Calculated properties

Co3IrSiGe (Pm) / SevenNet-0 (machine-learned potential) / formation energy -0.3 eV atom⁻¹
AlB2As3 (P3m1), +1.6% biaxial strain in the (0001) plane / r2SCAN+rVV10 / average volume per atom 18 Å3/atom